First-principles data

Formula	Space group	Case	Theory	Remark	κ_L ∥ a (within one 100 nm grain) [W m-1 K-1]	Single-grain lattice thermal conductivity κ_l (b axis, 100 nm grain) [W m-1 K-1]	Intragrain lattice thermal conductivity along c for a grain size of 100 nm [W m-1 K-1]
MgHgSe2	Cm	absolute temperature 300 K	r2SCAN+rVV10	-	0.94	0.86	0.83
Rb2CuCl4	Cmce	absolute temperature 300 K	r2SCAN+rVV10	-	0.50	0.70	0.70
CsVI3	P63/mmc	absolute temperature 300 K	r2SCAN+U+rVV10	-	0.28	0.28	1.0
ScGeNbO6	P42nm	at 300 K	r²SCAN	-	6.9	6.9	5.8
DyAsSe	Pnma	absolute temperature 600 K	r²SCAN	metallic, and in good metals electrons carry most of the heat; the lattice part leaves out scattering by electrons, so may be too high	1.1	3.3	2.8
SrZn(SO4)2	R-3	absolute temperature 300 K	r²SCAN	-	1.8	1.8	1.4
HfZrO4	I41md	absolute temperature 600 K	r²SCAN	-	4.7	4.7	6.5
AlTaO4	Pnc2	absolute temperature 300 K	r²SCAN	-	5.7	5.2	4.2